Computed values

## 6H-silicon carbide
PBE results
static dielectric constant: 10.5
observed: static permittivity = 10 (6H, 300 K)

## tetragonal Mn2O4Y (space group I41/a)
r²SCAN+rVV10 results
remark: not the ground state
largest on-site spin moment: 3.334 μB

## tetragonal ordered In0.5Ga0.5P (space group P4/mmm)
LAK results
remark: doubtful
Fermi-surface average of v_F: 9.947 10⁵ m/s

## trigonal CrNTi (space group P3m1)
PBE results
Fermi-surface average of v_F: 3.489 10⁵ m/s